DFT results

Calculations on the H-vacancy pair (H_i–V_Sn) in rutile stannic oxide (charge -3, atom: Sn with 6 O at 1.95 to 2.16 Å, 3.1 Å from the defect) with PBEsol ΔSCF on r2SCAN geometries (remark: such values missed their lab check, which had only other elements) yield a change in tin 3d binding energy from its perfect-crystal value of -1.54 eV.